r2SCAN predicts that CeNiOs2B2 (Cmmm) has a volume of 12.7 Å³/atom. PBE predicts that Eu7O5(OH)4 (R-3m) has a magnetic moment of 2.45 μB/atom. r2SCAN+rVV10 gives Li2SiTeO6 (C2221) a bulk modulus of 112 GPa. PBE linear response, Monte Carlo gives half-Heusler MnNiAs (transition: Curie) a Curie temperature by linear response of 1073 K.